Cu1 La1 O1 Se1 in P4/nmm | r²SCAN | heat of formation: -2.22 eV/atom
Au1 Cs1 Zn2 in R3m | rev-vdW-DF2 | heat of formation: -0.20 eV/atom
Ge1 In31 N32 in Pm-3m | r²SCAN | heat of formation: 0.09 eV/atom
Co3 Mn2 Si1 in P-3m1 | r²SCAN | heat of formation: -0.36 eV/atom